At the DFT-r2SCAN level, the (010) surface of WMo2Si6 (Fmmm) (7.8 Å film) shows a DOS near E_F (about ±0.2 eV) of 0.456 states/eV per atom.
At the HISS level, Pt3Si(110) surface (C2/m, No. 12) (9.1-Å-thick slab) shows a DOS near E_F (about ±0.2 eV) of 0.386 states/eV per atom.